DFT results

GaSbSe3 in Cc, monoclinic was studied in GLLB-SC, where its calculated VBM–CBM gap equals 2.09 eV.